Q: What does HSE06 ΔSCF on r²SCAN+rVV10 geometries give for a surface Hf atom (bonded to 5 F and 2 O; 1.7 Å below the adsorbate-free surface's top heavy atom) beside reacted XeF2 (split into Xe (with no bond to the surface) and 2 × F (on Hf)) on amorphous HfO2 with 6.7 F per nm² (coverage 0.84 per nm²) (remark: its lab check passed, but had no case like this; one small patch, and a learned potential made the glass; the surface is metastable, as it has a lower form; other products may be lower; less sure for a transition metal in a compound)?
A: The core-level Hf 4f7/2 binding-energy shift (relative to the substrate's own line) is 2.24 eV.